Calculated properties

Within PET-MAD-S 1.6 (machine-learned potential), Fe2Co (space group R32, #155) is found to have a volume of 9.9 A^3/atom.